Simulation summary

SiGe3–a-Ta0.8Al0.2O2.3 interface; dielectric-dependent PBE0 (remark: a learned potential made the glass; this method failed its lab check); calculated Eg,ins: 5.666 eV
1L-MoS2–a-Nb2O5 interface; dielectric-dependent PBE0 (remark: a learned potential made the glass; this method failed its lab check); calculated Eg,ins: 5.268 eV
amorphous Si1O1.71N0.19 on Si; dielectric-dependent PBE0 (remark: a learned potential made the glass; this method failed its lab check); calculated Eg,ins: 8.546 eV
4H-SiC–a-Zr0.7Zn0.3O1.24N0.31 interface; dielectric-dependent PBE0 (remark: a learned potential made the glass); calculated Eg,ins: 4.150 eV
GaN–a-Ba0.8La0.2O1.1 interface; dielectric-dependent PBE0 (remark: a learned potential made the glass); calculated Eg,ins: 4.205 eV
GaN–a-Y0.7Si0.3O1.65 interface; dielectric-dependent PBE0 (remark: a learned potential made the glass); calculated Eg,ins: 6.551 eV
amorphous Zr0.8Hf0.2O1.22N0.52 on Ge; dielectric-dependent PBE0 (remark: a learned potential made the glass; this method failed its lab check); calculated Eg,ins: 3.989 eV
In2AsP–a-SiO1.45N0.36 interface; dielectric-dependent PBE0 (remark: a learned potential made the glass; this method failed its lab check); calculated Eg,ins: 7.398 eV
1L-WS2–a-Si0.9Hf0.1O2 interface; dielectric-dependent PBE0 (remark: a learned potential made the glass; this method failed its lab check); calculated Eg,ins: 9.132 eV
4H-SiC–a-Hf0.8Ba0.2O1.8 interface; dielectric-dependent PBE0 (remark: a learned potential made the glass); calculated Eg,ins: 6.157 eV
amorphous Si0.8B0.2O1.9 on 4H-SiC; dielectric-dependent PBE0 (remark: a learned potential made the glass); calculated Eg,ins: 10.118 eV
InGaAs2–a-Mg0.9Ge0.1O1.1 interface; dielectric-dependent PBE0 (remark: a learned potential made the glass; this method failed its lab check); calculated Eg,ins: 5.742 eV
GaN–a-Ti0.8Ba0.2O1.8 interface; dielectric-dependent PBE0 (remark: a learned potential made the glass); calculated Eg,ins: 5.034 eV
amorphous Sr0.7Ti0.3O1.3 on 3C-SiC; dielectric-dependent PBE0 (remark: a learned potential made the glass; this method failed its lab check); calculated Eg,ins: 5.456 eV
Si–a-Nb0.6Hf0.4O2.3 interface; dielectric-dependent PBE0 (remark: a learned potential made the glass; this method failed its lab check); calculated Eg,ins: 5.210 eV
4H-SiC–a-Hf0.9Al0.1O1.19N0.51 interface; dielectric-dependent PBE0 (remark: a learned potential made the glass); calculated Eg,ins: 4.380 eV
amorphous Ho2Mg2O5 on monolayer MoSe2; dielectric-dependent PBE0 (remark: a learned potential made the glass; this method failed its lab check; 4f levels left out); calculated Eg,ins: 5.732 eV
GaN–a-Al0.5Zr0.5O1.5N0.17 interface; dielectric-dependent PBE0 (remark: a learned potential made the glass); calculated Eg,ins: 5.363 eV
1L-MoS2–a-Si0.7Ti0.3O2 interface; dielectric-dependent PBE0 (remark: a learned potential made the glass; this method failed its lab check); calculated Eg,ins: 7.212 eV
amorphous Hf0.9Al0.1O1.95 on InAlAs2; dielectric-dependent PBE0 (remark: a learned potential made the glass; this method failed its lab check); calculated Eg,ins: 6.067 eV
GaAs–a-Sc2O3 interface; dielectric-dependent PBE0 (remark: a learned potential made the glass; this method failed its lab check); calculated Eg,ins: 5.777 eV
Si–a-B0.7Al0.3O1.5 interface; dielectric-dependent PBE0 (remark: a learned potential made the glass; this method failed its lab check); calculated Eg,ins: 9.244 eV
GaN–a-Ga0.8Ho0.2O1.5 interface; dielectric-dependent PBE0 (remark: a learned potential made the glass; 4f levels left out); calculated Eg,ins: 5.074 eV
GaN–a-Ta0.8Zn0.2O2.2 interface; dielectric-dependent PBE0 (remark: a learned potential made the glass); calculated Eg,ins: 5.658 eV